Simulation summary

1. In4SiGe3O14 (R-3m): MACE-MPA-0 (machine-learned potential) cell volume per atom 10.7 Å³ per atom